LDA gives Pb2SeS (P4/mmm) (+1.5% biaxial strain in the (001) plane) a volume per atom of 26.9 Å^3/atom.
EAM (force field) predicts that TaW3 (Immm) ((100) in-plane biaxial strain of +3%) has a volume per atom of 16.9 Å^3/atom.
r2SCAN gives VMoPt14 (Imm2) a volume per atom of 15.2 Å^3/atom.
r2SCAN+D3(BJ) gives ZnAs2F12 (P-1) (at 3 GPa) a volume per atom of 10.9 Å^3/atom.
MACE-MPA-0 (machine-learned potential) predicts that HgCd3TeSe3 (R3m) has a volume per atom of 32.0 Å^3/atom.
PBEsol predicts that Cu2BiSbS2H4 (Amm2) has a volume per atom of 15.7 Å^3/atom.
PET-OMat-S (machine-learned potential) predicts that TaCuTe2 (P21/m) has a volume per atom of 22.5 Å^3/atom.
CHGNet 0.3.0 (machine-learned potential) gives Ti2Ru7 (Fmmm) (+1.5% uniaxial strain parallel to [001]) a volume per atom of 14.9 Å^3/atom.
LAK predicts that CuCNTe (P63mc) has a volume per atom of 24.5 Å^3/atom.
optPBE-vdW gives Sn3Ge12Pb (P3m1) (+0.5% uniaxial strain parallel to [11-20]) a volume per atom of 27.6 Å^3/atom.
PBEsol gives K2TlPO4 (Imm2) ((001) in-plane biaxial strain of +1.5%) a volume per atom of 17.5 Å^3/atom.
MS-B86bl predicts that HfPtIn5 (P4/mmm) has a volume per atom of 22.1 Å^3/atom.